Calculated properties

Task: estimate the optB88-vdW result for CaCuGeSi2 [I4mm].
Answer: DOS within ~0.2 eV of E$_F$ 0.220 states/eV per atom

Task: estimate the rev-vdW-DF2 result for GeSiTa [Cmmm].
Answer: DOS within ~0.2 eV of E$_F$ 0.293 states/eV per atom

Task: estimate the r2SCAN meta-GGA result for TaCoGe (tantalum cobalt germanide) [P4/nmm] (+1.5% uniaxial deformation along [001], cell otherwise fixed).
Answer: DOS within ~0.2 eV of E$_F$ 0.393 states/eV per atom, E$_{strained}$ − E$_{unstrained}$ 3.925 meV atom⁻¹ and uniaxial stress σ (positive in tension) 5.871 GPa

Q: What does N12 give for LaAuSb (lanthanum gold antimonide) [P6$_3$mc] (remark: doubtful: it relaxed to a cell whose proportions differ from the given one's by over 8%)?
A: The DOS within ~0.2 eV of E$_F$ is 0.852 states/eV per atom.

Q: What does rMS-RPBEl give for Sc$_2$TiN$_3$ (scandium titanium nitride) [P$\bar{3}$m1] (using the Sc$_2$HfN$_3$ cell parameters)?
A: The DOS within ~0.2 eV of E$_F$ is 0.249 states/eV per atom.

Q: What does WC give for Ta$_4$Co$_3$ intermetallic [P6/mmm]?
A: The DOS within ~0.2 eV of E$_F$ is 0.930 states/eV per atom.

Task: estimate the DFT (PBEsol) result for VNb$_2$Mn$_3$ intermetallic [P4/mmm].
Answer: DOS within ~0.2 eV of E$_F$ 0.384 states/eV per atom, Voigt–Reuss–Hill shear modulus 99.27 GPa, Hill Young's modulus E$_H$ 262.3 GPa, C11 468.1 GPa, C12 127.7 GPa and C13 134.8 GPa

Q: What does r2SCAN meta-GGA give for Cs$_2$ZnF$_5$ (cesium zinc fluoride) [P4/mmm] ((001) plane strained biaxially by +2%, remaining dimensions unchanged) (remark: doubtful: the average over energy may be far from the value at the Fermi level itself, and can even change the other way)?
A: The DOS within ~0.2 eV of E$_F$ is 0.878 states/eV per atom.

Q: What does DFT (PBEsol) give for Mo2RhCo [Pmmm] (+1.2% uniaxial strain along [001])?
A: The DOS within ~0.2 eV of E$_F$ is 0.631 states/eV per atom, the average band velocity magnitude at E$_F$ is 4.787 10⁵ m/s, the E$_{strained}$ − E$_{unstrained}$ is 2.720 meV atom⁻¹ and the uniaxial stress σ (positive in tension) is 5.321 GPa.

Q: What does DFT (PBEsol) give for L12 titanium trialuminide?
A: The DOS within ~0.2 eV of E$_F$ is 0.591 states/eV per atom and the average band velocity magnitude at E$_F$ is 5.204 10⁵ m/s.

Task: estimate the DFT-LDA result for W5Mo4 [I4/mmm].
Answer: DOS within ~0.2 eV of E$_F$ 0.527 states/eV per atom

Q: What does HSE06 hybrid DFT give for PtPd$_2$Mg intermetallic [P4/mmm]?
A: The DOS within ~0.2 eV of E$_F$ is 0.577 states/eV per atom and the average band velocity magnitude at E$_F$ is 5.584 10⁵ m/s.

Task: estimate the HSE06 hybrid DFT result for Pt$_2$CoNi intermetallic [C2/m].
Answer: DOS within ~0.2 eV of E$_F$ 0.288 states/eV per atom, spin polarisation in the vicinity of the Fermi level -9.65 % and largest atomic spin magnetic moment 2.241 Bohr magnetons

Task: estimate the TPSS result for Mg$_2$Pt intermetallic [I4/mcm] (remark: doubtful).
Answer: DOS within ~0.2 eV of E$_F$ 0.246 states/eV per atom

Q: What does HSE06 hybrid DFT give for PtAu$_2$Zn intermetallic [I$\bar{4}$m2]?
A: The DOS within ~0.2 eV of E$_F$ is 0.201 states/eV per atom and the average band velocity magnitude at E$_F$ is 12.94 10⁵ m/s.

Q: What does r²SCAN+rVV10 give for Ca$_3$In$_2$Al intermetallic [Cmmm] (using the Ca$_3$In$_2$Sn cell parameters)?
A: The DOS within ~0.2 eV of E$_F$ is 0.423 states/eV per atom.

Q: What does DFT (PBEsol) give for Nb$_6$InSn intermetallic [Pm$\bar{3}$] (uniaxial strain ∥ [001]: +2%)?
A: The DOS within ~0.2 eV of E$_F$ is 1.423 states/eV per atom, the E$_{strained}$ − E$_{unstrained}$ is 3.275 meV atom⁻¹ and the uniaxial stress σ (positive in tension) is 2.915 GPa.

Q: What does vdW-DF2 give for Hf$_2$TiTe$_6$ (hafnium titanium telluride) [P$\bar{3}$m1] ((0001) biaxial strain, ε = -2%)?
A: The DOS within ~0.2 eV of E$_F$ is 0.362 states/eV per atom.

Task: estimate the r²SCAN-L result for Zr$_2$CoNi intermetallic [P2$_1$/m].
Answer: DOS within ~0.2 eV of E$_F$ 0.858 states/eV per atom

Q: What does r²SCAN+SOC give for ZnRuAs (zinc ruthenium arsenide) [P4/nmm]?
A: The DOS within ~0.2 eV of E$_F$ is 0.416 states/eV per atom.

Task: estimate the LDA (VWN) result for Pd$_5$Al$_3$ intermetallic [Cmmm].
Answer: DOS within ~0.2 eV of E$_F$ 0.381 states/eV per atom

Q: What does r²SCAN+rVV10 give for trimanganese silicide (Mn$_3$Si) [Pm$\bar{3}$m]?
A: The DOS within ~0.2 eV of E$_F$ is 0.798 states/eV per atom, the average band velocity magnitude at E$_F$ is 1.936 10⁵ m/s, the spin polarisation in the vicinity of the Fermi level is -57.09 % and the largest atomic spin magnetic moment is 2.476 Bohr magnetons.
As measured, Mn3Si (DO3, Fm-3m) has an ordered moment of 0.19 μB (for Mn, A,C site).

Q: What does r2SCAN meta-GGA give for Au$_2$CrO$_2$ (gold chromium oxide) [P$\bar{3}$m1] ((0001) biaxial strain, ε = +1%) (remark: doubtful)?
A: The DOS within ~0.2 eV of E$_F$ is 0.354 states/eV per atom.

Q: What does DFT-LDA give for AgPt$_3$ intermetallic [Pmmm]?
A: The DOS within ~0.2 eV of E$_F$ is 1.319 states/eV per atom and the average band velocity magnitude at E$_F$ is 3.019 10⁵ m/s.